First-principles data

A Ga atom (bonded to 4 O; 3.92 Å from the defect) at interstitial H (charge -1; as a hydroxyl; nearest metals Ga at 2.2 Å, Zn at 2.5 Å, Ga at 2.5 Å, Ga at 2.7 Å and Ga at 3.1 Å) in amorphous oxide of Ga and Zn in the atomic ratio 5:1 was studied in DFT-r2SCAN (remark: such values missed their lab check; a learned potential made the glass; metals trap two of the electrons; includes a lasting rearrangement of the glass), where its quadrupole coupling C_Q of ⁷¹Ga equals -16.7 MHz and its field-gradient asymmetry η equals 0.84.